Simulation summary

O vacancy near the interface of HfO2/SiO2 on Si(001) (model 2), interface 3, second contact of SiO2 with HfO2, 2.4 Å into a-SiO2, site coordinated by 2 Si by TASK (remark: one site in one model; one charge is only metastable; the same calculation in HSE06 missed its lab check) → +2/0 CTL with respect to the VBM of Si -1.03 eV
a Si vacancy near the interface of Si4O5N2 on Si(001), 7.7 Å into the Si from interface 1, at a site bonded to 4 Si by HISS (remark: one site in one model; one charge is only metastable; a nearby site is lower; a lower state of another sort isn't counted; the same calculation in HSE06 missed its lab check) → +2/+1 CTL with respect to the VBM of Si -0.08 eV
B on the Si site near the interface of SiO2 on Si(001), at a depth of 0.6 Å in the Si from interface 1 by r2SCAN (remark: one site in one model; the same calculation in HSE06 missed its lab check) → 0/-1 CTL with respect to the VBM of Si 0.40 eV
interstitial H near the interface of HfO2 on Si(001), 0.6 Å into the amorphous HfO2 from interface 2, the lower (001) face of Si against HfO2, bonded to 1 O at charge +1, bonded to 1 Si at charge -1 by HISS (remark: one site in one model; the same calculation in HSE06 missed its lab check) → +1/-1 CTL with respect to the VBM of Si 1.00 eV
V_Si plus added H close to the interface between Si3N4 and Si(001), at a depth of 1.2 Å in the Si from interface 1 by r2SCAN (remark: one site in one model; one charge is only metastable; the same calculation in HSE06 missed its lab check) → -2/-3 CTL with respect to the VBM of Si 2.11 eV